{"compound": "NaGdSSe", "space_group": "R3m, No. 160", "method": "PBE", "largest atomic spin magnetic moment [μ_B]": 6.929}
{"compound": "RbVCl3", "space_group": "P63/mmc, No. 194", "method": "PBE", "largest atomic spin magnetic moment [μ_B]": 2.605, "lab value": "ordered moment 2.3 μB (for V, extrapolated to 0 K)"}
{"compound": "Na2NiTiO4", "space_group": "P2/m, No. 10", "method": "RPBE+U", "largest atomic spin magnetic moment [μ_B]": 1.795}
{"compound": "Sr2VSnS6", "space_group": "P-3m1, No. 164", "method": "HSE06", "largest atomic spin magnetic moment [μ_B]": 1.073}